Simulation summary

Sr(Y) (site 1 of 3) in Y3Sc2InN6 (C2) (substituted fraction x = 1/9) was studied in DFT-r2SCAN, where its substitution energy equals 4.21 eV.
Sn(Ga) in RuCoGaGe (F-43m) (substituted fraction x = 1/8) was studied in DFT-PBEsol (remark: doubtful), where its substitution energy equals 1.40 eV.
Ti(Ta) in Ta2Nb2Ru (I4/mmm) (substituted fraction x = 1/10) was studied in DFT-HSE06, where its substitution energy equals -0.15 eV.
Within DFT-HSE06, Rh(Co) in La5CoSn (P4/mmm) (substituted fraction x = 1/4) is found to have a substitution energy of -2.31 eV.
P substituting for O (site 1 of 4) in CsB2TaO6 (Pmn21) (1 in 24) was studied in DFT-PBEsol, where its substitution energy equals 6.74 eV.
Bi(As) (site 3 of 5) in Ga6PAs5 (Pm) (substituted fraction x = 1/10) was studied in DFT-PBEsol, where its substitution energy equals 1.28 eV.
Within DFT-PBEsol, As substituting for N in Hf2InN (R-3m) (1 in 7) is found to have a substitution energy of 3.71 eV.
Ge(Ga) (next to 3 N and 1 P) in Ga3Al5N4P4 (Pm) (substituted fraction x = 1/6) was studied in GAM (remark: doubtful: the cell isn't fully relaxed), where its substitution energy equals 1.15 eV.
Within DFT-PBEsol, N(S) (site 2 of 2) in Zn3S2Se (P-4m2) (substituted fraction x = 1/16) is found to have a substitution energy of 3.06 eV.
Within DFT-r2SCAN, Cl substituting for F (site 1 of 3) in Na3ScF6 (P21/c) (1 in 24) is found to have a substitution energy of 2.61 eV.
Ti(Ca) (next to 6 Ge) in CaInGe (P6_3/mmc) (substituted fraction x = 1/12) was studied in DFT-r2SCAN (remark: doubtful), where its substitution energy equals 2.81 eV.
Within r2SCAN+SOC, Au(Pd) (4-fold site) in Ca2MgPd3As4 (P-4m2) (substituted fraction x = 1/12) (remark: doubtful: it includes the strain energy of another functional's geometry) is found to have a substitution energy of 0.46 eV.
Within AM05, Co(Ni) in VNi (P4/nmm) (substituted fraction x = 1/16) (remark: doubtful: it includes the strain energy of another functional's geometry) is found to have a substitution energy of 0.06 eV.
Sn(Bi) (site 4 of 5) in Bi5SbTe9 (P3m1) (substituted fraction x = 1/15) was studied in r2SCAN+D3(BJ)-ATM, where its substitution energy equals 0.32 eV.
Within DFT-r2SCAN, P(O) (site 4 of 5) in Bi2Se3O10 (C2/c) (substituted fraction x = 1/20) is found to have a substitution energy of 4.18 eV.
F substituting for B in Ta3B2 (P4/mbm) (1 in 12) was studied in r2SCAN+SOC (remark: doubtful: it includes the strain energy of another functional's geometry), where its substitution energy equals 0.97 eV.
Within PET-OMat-S (machine-learned potential), Bi(Be) in zincblende BeSe (substituted fraction x = 1/27) is found to have a substitution energy of 4.25 eV.
As(Si) in YSiO (R-3m) (substituted fraction x = 1/14) was studied in r2SCAN+SOC (remark: doubtful: it includes the strain energy of another functional's geometry), where its substitution energy equals 0.38 eV.
Within DFT-r2SCAN, Sb(S) in 2H-TaS2 (substituted fraction x = 1/16) (remark: doubtful: it includes the strain energy of another functional's geometry) is found to have a substitution energy of 2.65 eV.
Bi(Se) (next to 1 Mo and 2 V) in MoVSe4 (Pmma) (substituted fraction x = 1/16) was studied in DFT (LDA) (remark: doubtful: it includes the strain energy of another functional's geometry), where its substitution energy equals 1.74 eV.
Within OFR2, Zr(Y) in YFeSi (P4/nmm) (substituted fraction x = 1/8) (remark: doubtful: it includes the strain energy of another functional's geometry) is found to have a substitution energy of -0.07 eV.
Within DFT-r2SCAN, Pb(Sn) in AgInSnTe4 (I-4) (substituted fraction x = 1/5) is found to have a substitution energy of 0.43 eV.
W substituting for Pt in A15 Nb3Pt (Pm-3n) (1 in 8) was studied in BEEF-vdW (remark: doubtful: it includes the strain energy of another functional's geometry), where its substitution energy equals 0.97 eV.
Cs substituting for Ba in BaTeS3 (Pnma) (1 in 8) was studied in DFT-r2SCAN, where its substitution energy equals 3.46 eV.
Within DFT-r2SCAN, Bi substituting for Mo (site 1 of 3) in Ti5Mo3N4 (Pmm2) (1 in 6) is found to have a substitution energy of 3.82 eV.
Pb(Ge) (4-fold site) in Ca2PtGe2 (C2/m) (substituted fraction x = 1/12) was studied in r2SCAN+SOC (remark: doubtful: it includes the strain energy of another functional's geometry), where its substitution energy equals 0.59 eV.
Within DFT-PBEsol, Ga(Si) in WTi2C2Si (P6_3/mmc) (substituted fraction x = 1/8) is found to have a substitution energy of -0.04 eV.
Within DFT-r2SCAN, Ga(Ge) (next to 5 Ni and 4 Pt) in PtNi3Ge2 (P4mm) (substituted fraction x = 1/8) is found to have a substitution energy of -0.37 eV.
Cu substituting for Sn in Pb3SnS4 (Pm) (1 in 4) was studied in DFT-HSE06 (remark: doubtful: it includes the strain energy of another functional's geometry), where its substitution energy equals 0.75 eV.
Sb(Hg) (site 1 of 2) in Hg2ZnTe3 (P3m1) (substituted fraction x = 1/8) was studied in OFR2 (remark: doubtful: it includes the strain energy of another functional's geometry), where its substitution energy equals 1.64 eV.
Within PET-MAD-S 1.6 (machine-learned potential), Zn(Ga) in GaBPAs (R3m) (ε_biaxial = -1.2%, strain plane (0001) in the ordered-cell basis, doping level 1/7) is found to have a substitution energy of 0.59 eV.
Within DFT-PBEsol, Zn(Al) in Mn3Co4Al (I4/mmm) (substituted fraction x = 1/4) is found to have a substitution energy of 1.27 eV.